Computed values

Q: What does DFT-LDA give for oxygen-deficient ferroelectric o-phase Hf0.25Zr0.75O2 (Pca2_1), uncompensated, O-site vacancy fraction 3.12% (fully relaxed, one Zr24Hf8O62 SQS, uniform shift-across (SA) switching path through Pbcm, O passing through the cation planes) (remark: not checked against measurements)?
A: The barrier height for polarization switching is 112.8 meV per formula unit, the reaction energy of polarization switching, E_final − E_initial, without dopant rearrangement is 3.4 meV per formula unit and the half the switched polarization along c is 64.2 μC/cm².

Task: estimate the r2SCAN+rVV10 result for calcium- and silicon-codoped wurtzite AlN, with 8.33% and 8.33% of cation sites occupied, respectively ((0001) epitaxial film, +1% biaxial strain, alloy modeled by one Al40Ca4Si4N48 SQS, polarization reversal of 48 formula units along the lowest path found without constraints) (remark: not checked against measurements).
Answer: barrier height for polarization switching 77.4 meV per formula unit